Computed values

Compound & Case & Functional & Remark & Base-10 logarithm of the forward reaction rate (s⁻¹ per vacant site) for the gaseous reactant at 1 Torr and 100 °C & Base-10 logarithm of the forward reaction rate (s⁻¹ per vacant site) for the gaseous reactant at 1 Torr and 200 °C & Base-10 logarithm of the forward reaction rate (s⁻¹ per vacant site) for the gaseous reactant at 1 Torr and 300 °C & Base-10 logarithm of the forward reaction rate (s⁻¹ per vacant site) for the gaseous reactant at 1 Torr and 400 °C & log10 of the first-order rate constant in s⁻¹ for barrier crossing from the adsorbed state at 100 °C & log10 of the first-order rate constant in s⁻¹ for barrier crossing from the adsorbed state at 200 °C \\
\hline
(111) face of silicon with one hydrogen atom chemisorbed on every outermost atom & reaction Si-H* + BCl3 → Si-BCl2* + HCl (ligand exchange on a hydrogen-ended surface), lateral cell size 1.15 nm² & transition-state theory on HSE06-D3(BJ)//r2SCAN+rVV10 with a ωB97M-V cluster correction & not checked against measurements & -19.3 & -14.8 & -11.8 & -9.7 & -12.3 & -7.1 \\